DFT results

formula & space group & system & functional & result & measured \\
\hline
orthorhombic MoCaO$_{3}$ & - & - & r2SCAN, for the best-conducting or the mean polarisation & first plasmon energy E$_{p}$ (best-conducting or mean polarisation) 2.31 eV & - \\
CaBaSi$_{4}$ & I-4m2 & - & r²SCAN & modulus of elasticity in shear 38 GPa; modulus of elasticity in tension 93 GPa & - \\
GeSi$_{3}$ & I-42d & - & r²SCAN & total magnetic moment per atom 0.00 μB per atom & - \\
USr$_{3}$O$_{6}$(001) surface & P2$_{1}$/c & - & r²SCAN & surface energy per unit area 0.96 J m⁻² & - \\
half-Heusler IrHfSb & - & temperature: 900, bands: hse06, carriers: holes, doping: 19 & perturbation theory (r2SCAN) & ε$_{∞}$ used in AMSET 14.3 & - \\
Zn4CoS5 & I-4 & - & r²SCAN & total magnetic moment per atom 0.00 μB per atom & - \\
NiO$_{2}$ & Fd-3m & - & r2SCANh & volume per atom 9.8 Å³ per atom & - \\
K2Zn2As2Br & I4/mmm & (107) surface & r²SCAN & vacuum work function 4.36 eV & - \\
TlAsS$_{2}$ & Cc & - & r²SCAN & ΔE$_{f}$ -0.30 eV/atom & - \\
HfNbC2 & R-3m & spin-orbit: if heavy & the Boltzmann equation for a metal (r2SCAN, scaled by Ziman's formula, with PBEsol's spin-orbit correction) & Ziman resistivity ρ$_{e}$-ph at T = 77 K (r²SCAN plus SOC correction, if any) 2.20 μΩ-cm & - \\
Ca$_{2}$Tl$_{2}$O$_{5}$ & Cmc2$_{1}$ & temperature: 300 & Boltzmann equation in PET-MAD, on a structure that the potential relaxed and DFT didn't & ratio of coherences' conductivity κ$_{C}$ to total lattice thermal conductivity at room temperature (Boltzmann equation, machine-learned force field) 14.44 %; 4ph share of the total scattering rate of heat-carrying phonons at room temperature (phonon BTE with an ML potential) 6.8 %; phonon mean free path at 50% cumulative lattice thermal conductivity at room temperature (BTE, machine-learning potential) 13.9 nm; a-axis lattice thermal conductivity at room temperature (BTE, machine-learned potential) 4.46 W m⁻¹ K⁻¹; phononic thermal conductivity κ$_{ph}$ parallel to the crystallographic b axis at room temperature from the BTE with a machine learning potential (MLP) 2.60 W m⁻¹ K⁻¹; lattice thermal conductivity κ$_{L}$ in the c direction at room temperature from the phonon BTE with a machine learning interatomic potential 2.01 W m⁻¹ K⁻¹ & - \\
Ag$_{4}$SrBa & P6/mmm & spin-orbit: if heavy & r²SCAN & minimum over directions of the phonon-limited resistivity ρ at room temperature (r2SCAN, with SOC correction if any) 12.75 μΩ-cm; ρ$_{max}$/ρ$_{min}$ over directions (r2SCAN, SOC-corrected where applicable) 2.32; Ziman resistivity ρ$_{e}$-ph at T = 77 K (r²SCAN plus SOC correction, if any) 3.62 μΩ-cm; temperature coefficient of the phonon-limited resistivity at room temperature (r2SCAN, with any spin-orbit correction) 0.339 % per K; electron transport relaxation time τ$_{tr}$ at room temperature (Drude model, r2SCAN, incl. any SOC correction) 16.3 fs; ħω_p (r2SCAN, incl. any SOC correction) 4.36 eV & - \\
SnGeTe$_{2}$ & R3m & temperature: 300, bands: hse06, carriers: electrons, doping: 19 & phonons at Γ and the response to a field (r2SCAN+rVV10) & DC dielectric constant specified in the AMSET settings 157.8; effective polar-optical-phonon (POP) energy 17 meV & - \\
rocksalt ZrC & - & - & PBEsol & modulus of elasticity in shear 171 GPa; modulus of elasticity in tension 413 GPa & shear modulus 178 GPa (B1, 300 K), Young's modulus 400 GPa (298 K) \\
PbPtNb$_{6}$ & F4$_{1}$32 & - & r²SCAN & bulk modulus 186 GPa & - \\
SnPtO$_{4}$ & Pmn2$_{1}$ & - & HSE06 & computed E$_{g}$^dir 2.67 eV & - \\